Q: What does r2SCAN give for C14 TiFe₂ (-2.4% (0001) biaxial strain, out-of-plane dimension fixed) (remark: doubtful)?
A: The magnetic moment per atom is 0.93 μB per atom.

Q: What does HSE06 give for Ca₂TiRuO₆ (space group Pmm2) (remark: doubtful)?
A: The magnetic moment per atom is 0.20 μB per atom.

Task: estimate the PW91 result for FeBiO₃ (space group R3c) (remark: not the ground state).
Answer: magnetic moment per atom 0.63 μB per atom
Measurements on FeBiO3 (perovskite) find a saturation moment per atom of 0.01 μB (in a saturating field, 5 K, weak ferromagnetism of canted antiferromagnet, epitaxial film, SQUID magnetometry).

Task: estimate the LDA result for bcc elemental iron (space group Im-3m).
Answer: magnetic moment per atom 2.01 μB per atom
In experiments on Fe (Im-3m), the saturation moment per atom is 2.2 μB (bcc, 0 K).

Task: estimate the PBE+U result for NaTlMnO₄ (space group Cmcm).
Answer: magnetic moment per atom 0.00 μB per atom

Q: What does AM05 give for BeCo₃O₄ (space group I-42m) (remark: not the ground state)?
A: The magnetic moment per atom is 1.08 μB per atom.

Task: estimate the PBE result for Ti₂NbIr₂Ni (space group Pmma).
Answer: magnetic moment per atom 0.00 μB per atom

Task: estimate the PBE result for Cs₄NiAu₆Ge₂ (space group R-3m).
Answer: magnetic moment per atom 0.00 μB per atom